Simulation summary

La3Cu2Sn2 (space group Immm), (100) surface, 4.4 Å film
functional: HSE06
remark: doubtful: it includes the strain energy of another functional's geometry
surface energy: 1.00 J/m2

RhIrW2(100) slab (space group I4/mmm, #139), 7.7 Å thick
functional: r2SCAN+D3(BJ)
surface energy: 4.05 J/m2

GaHf4AsN2(11-20) slab (space group P-6m2, #187), 4.9 Å thick
functional: r2SCAN
surface energy: 1.78 J/m2

Ag2CaGe2(100) slab (space group I4/mmm, #139), 8.6 Å thick
functional: r2SCAN+rVV10
remark: doubtful: it includes the strain energy of another functional's geometry
surface energy: 1.17 J/m2

Mo2WSi6(001) slab (space group Fmmm, #69), 13.6 Å thick
functional: HSE12+SOC
remark: doubtful: it includes the strain energy of another functional's geometry
surface energy: 2.58 J/m2

Al2Ni2Sc(100) slab (space group P4/nmm, #129), 3.8 Å thick
functional: PBEsol
surface energy: 1.59 J/m2

Sr2Pd2Ga (space group Immm), (100) surface, 8.6 Å film
functional: r2SCAN
surface energy: 0.81 J/m2

Ga2NiCa(001) slab (space group Cmcm, #63), 17.2 Å thick
functional: r2SCAN
surface energy: 1.25 J/m2

BiMg8(100) slab (space group I4/mmm, #139), 14.6 Å thick
functional: LDA
remark: doubtful: it includes the strain energy of another functional's geometry
surface energy: 0.76 J/m2

Cd2Cs2OSe2(010) slab (space group C2/m, #12), 6.5 Å thick
functional: HISS+SOC
remark: doubtful: it includes the strain energy of another functional's geometry
surface energy: 0.36 J/m2

AgPt5(010) slab (space group Cmmm, #65), 11.8 Å thick
functional: HSE06
remark: doubtful: it includes the strain energy of another functional's geometry
surface energy: 2.01 J/m2

Cu3Ge(10-11) slab (space group P63/mmc, #194), 12.2 Å thick
functional: MACE-MPA-0 (machine-learned potential)
surface energy: 1.13 J/m2

filled beta-Mn-type Pt2Mo3N(001) slab, 3.4 Å thick
functional: MACE-MPA-0 (machine-learned potential)
surface energy: 2.35 J/m2

La3In2Ga2 (space group C2/m), (001) surface, 7.8 Å film
functional: PBEsol
surface energy: 0.92 J/m2

Ti3In (space group Fm-3m), (110) surface, 4.6 Å film
functional: r2SCAN
remark: doubtful: the cells may differ in a second way, such as a distortion that only some of them made, so their differences needn't come from the stated change
surface energy: 1.64 J/m2

KGaSe2 (space group C2/c), (001) surface, 5.4 Å film
functional: r2SCAN+rVV10
surface energy: 0.41 J/m2